First-principles data

Ta2WGe3Si3 in C2, (001) surface, 19.8 Å film by optB88-vdW (remark: doubtful: it includes the strain energy of another functional's geometry) -> surface energy γ 1.78 J/m2
Sr2CuO2Br in R-3m, (11-20) surface, 4.0 Å film by PBEsol+U+D3 -> ionization energy 3.38 eV
monoclinic CuCd₂GaS₄ in Cm, (010) facet, 5.8 Å thick film by hybrid DFT (HSE06) -> surface energy γ 0.36 J/m2
tetragonal La₅Ga₄Al in P4/mmm, (101) facet, 7.3 Å thick film by hybrid DFT (HSE06) -> electron work function 3.27 eV
tetragonal NiTa₂O₆ in P4₂/mnm, (001) facet, 9.0 Å thick film by HSEsol -> calculated bandgap 3.81 eV
tetragonal MnFePtNi₃ in P4mm, (110) facet, 5.6 Å thick film by DFT (PBEsol) -> net magnetization 1.45 μ_B/atom
NiV2O6 in Amm2, N substituting for O (2-fold site), 4.17% N by DFT (PBEsol) -> net spin magnetization integrated over the cell 9 μ_B, maximum local spin moment 1.552 μ_B
tetragonal EuAu₂Ge₂ in I4/mmm, (100) facet, 6.6 Å thick film by HISS -> electron work function 4.22 eV
monoclinic Li₂ZnGeSe₄ in Pc, substitutional antimony on the selenium site (site 3 of 4), site fraction 1/16 by mTASK -> net spin magnetization integrated over the cell 1 μ_B, maximum local spin moment 0.370 μ_B
tetragonal TiMoAl₆ in P4/mmm, neutral titanium-site vacancy, supercell of 32 atoms by DFT (LDA) -> electronic density of states near the Fermi level (within about 0.4 eV) 0.439 states/eV per atom
orthorhombic SrSnO₃ in Cmcm, substitutional silicon on the tin site, site fraction 1/6 by SOGGA (remark: doubtful: it includes the strain energy of another functional's geometry) -> substitutional energy -1.75 eV
trigonal Ba₃LaSn₂O₉ in P3̄m1, neutral barium-site vacancy (site 1 of 2), 30-atom cell, μi = μi(pure element) by DFT (PBEsol) -> formation energy 9.22 eV